Computed values

Calculations on an uncharged 180° domain wall in an SnS-type monolayer of SnGeTe2 (Ge and Te above, Sn and Te below) (started on a row with an upper metal, two walls per 6 cells) with DFT-PBEsol (remark: not checked against measurements; the wall may be at a saddle, and functionals differ widely) yield a σ_DW (negative if stripe domains are more stable) of 16.25 meV/Å and a maximum polar displacement between domain walls normalized to the single-domain value of 0.59.